First-principles data

Task: estimate the LDA result for ordered PdGeS₂Te₀.₅Se₀.₅ (space group No. 8).
Answer: electron effective mass 0.33 electron masses

Task: estimate the rMS-RPBEl result for ordered In₀.₈₇₅Ga₀.₁₂₅Se (space group No. 160).
Answer: electron effective mass 0.13 electron masses

Task: estimate the HSE06 result for MgTeMoO₆ (space group No. 18).
Answer: electron effective mass 1.50 electron masses

Task: estimate the BEEF-vdW result for Sn₂ZrS₄Se₂ (space group No. 12).
Answer: electron effective mass 0.86 electron masses

Task: estimate the GGA-PBEsol result for ordered K₀.₅Na₀.₅Li₂AgI₄ (space group No. 8).
Answer: electron effective mass 0.33 electron masses

Q: What does r²SCAN give for AlIn₅AsP₅ (space group No. 146)?
A: The electron effective mass is 0.10 electron masses.

Q: What does r²SCAN give for Au₃La₃As₂PH₃ (space group No. 146) (remark: doubtful)?
A: The electron effective mass is 0.24 electron masses.

Task: estimate the HLE17 result for ordered In₀.₅Ga₀.₅Te₀.₂₅Se₀.₅S₀.₂₅ (space group No. 6).
Answer: electron effective mass 0.21 electron masses

Task: estimate the r²SCAN result for Mg₃Ca₂SrO₆ (space group No. 12).
Answer: electron effective mass 0.37 electron masses

Q: What does TASK give for Ag₃I₂ClBr₆ (space group No. 12) (remark: doubtful)?
A: The electron effective mass is 0.38 electron masses.

Task: estimate the rev-vdW-DF2 result for SiGe3S8 (space group I-42m).
Answer: electron effective mass 0.28 electron masses

Task: estimate the GLLB-SC result for ordered Sn₀.₂₅Ge₀.₇₅Se₂ (space group No. 5).
Answer: electron effective mass 0.36 electron masses

Q: What does r2SCAN+rVV10 give for KNa2P (space group Pmmn)?
A: The electron effective mass is 0.15 electron masses.

Task: estimate the rSCAN result for a freestanding sheet of In₂Ca₂S₅ (space group No. 164) (1L).
Answer: electron effective mass 0.22 electron masses

Q: What does BEEF-vdW give for ordered Sn₀.₅Si₀.₅SSe (space group No. 1)?
A: The electron effective mass is 0.30 electron masses.

Task: estimate the r²SCAN result for ordered CsK₀.₅Rb₀.₅Te₀.₅Se₂.₅ (space group No. 8).
Answer: electron effective mass 0.55 electron masses

Task: estimate the N12 result for BaSr4Nb4O15 (space group P3m1).
Answer: electron effective mass 0.89 electron masses

Task: estimate the GGA-PBEsol result for PbSr₃Ge₂Se₈ (space group No. 5).
Answer: electron effective mass 0.58 electron masses

Q: What does r2SCAN+rVV10 give for MnMg₂Br₆ (space group No. 162) (remark: doubtful)?
A: The electron effective mass is 2.35 electron masses.

Q: What does HISS give for a sheet of La2GeI2 (space group R-3m) (3 layers)?
A: The electron effective mass is 0.27 electron masses.

Task: estimate the r2SCAN+D3(BJ) result for a sheet of Hf2Zr3S7Se3 (space group Cm) (2 layers) (remark: doubtful).
Answer: electron effective mass 0.50 electron masses

Q: What does TM give for InAlGe₂O₇ (space group No. 74)?
A: The electron effective mass is 0.24 electron masses.

Q: What does HSE06 give for InAgS₂O₈ (space group No. 12)?
A: The electron effective mass is 0.50 electron masses.

Q: What does BEEF-vdW give for CrGe₂F₆ (space group No. 2) (remark: doubtful)?
A: The electron effective mass is 2.74 electron masses.